First-principles data

| formula | space group | case | functional | remark | result |
|---|---|---|---|---|---|
| AlIrRuZr | F-43m, No. 216 | - | DFT-r2SCAN | - | ΔE_f -0.99 eV per atom |
| V3SeS3 | Cm, No. 8 | - | DFT-r2SCAN | doubtful: the cells may be in different spin or electronic states, so their differences needn't come from the stated change | net spin moment 1.00 μB/atom |
| Bi2IrLiO6 | R3, No. 146 | point defect V_O (q = 0) (next to 1 Ir), 30-atom cell, from the pure elements | DFT-r2SCAN | - | formation energy 2.93 eV |
| Co4MnY | F-43m, No. 216 | point defect Co_Y (q = 0), 24-atom cell, from the pure elements | PET-OMat-S (machine-learned potential) | - | formation energy 1.37 eV |
| Ga5Zn3 | R-3m, No. 166 | point defect V_Ga (q = 0) (next to 2 Ga and 4 Zn), 32-atom cell, Ga-rich | DFT-PBEsol | doubtful | formation energy 0.21 eV |
| ZrTeSe4 | C2/m, No. 12 | - | MACE-MPA-0+D3(BJ) (machine-learned potential) | - | min. optical phonon freq. at Γ (imag. as negative) 40.84 1/cm |
| TaHf5C2 | P3m1, No. 156 | point defect O_i (q = 0), 32-atom cell | DFT-r2SCAN | - | DOS near E_F (about ±0.4 eV) 0.590 states/eV per atom |
| In2Au6Pd | C2/m, No. 12 | - | TM | - | DOS near E_F (about ±0.2 eV) 0.293 states/eV per atom |
| CaRuO3 | Cmcm | - | PBEsol+DMFT | - | largest screened d-shell local moment in the paramagnetic phase 1.559 Bohr magnetons; maximum short-time (τ = 0) d-shell moment 1.985 Bohr magnetons |
| Ti2CGe MAX phase | P63/mmc | neutral Ti vacancy, 32-atom cell, from the pure elements | DFT (LDA) | doubtful: it includes the strain energy of another functional's geometry | formation energy 4.95 eV |
| KInSbH | R3m | (11-20) surface, 11.3 Å film | DFT-HSE06 | - | ionization energy 4.24 eV |
| Fe3Ge | Pm-3n, No. 223 | point defect V_Fe (q = 0), 32-atom cell | DFT-PBEsol | - | DOS near E_F (about ±0.4 eV) 0.814 states/eV per atom; DOS spin polarization near E_F -12.19 %; cell spin magnetic moment 50.86 Bohr magnetons; largest atomic spin magnetic moment 2.392 Bohr magnetons |